Calculated properties

half-Heusler IrHfAs / r2SCAN+rVV10 / atomic volume 18.7 Å³ per atom
orthorhombic RuMoGe (Pnma) / DFT (r2SCAN) / atomic volume 14.8 Å³ per atom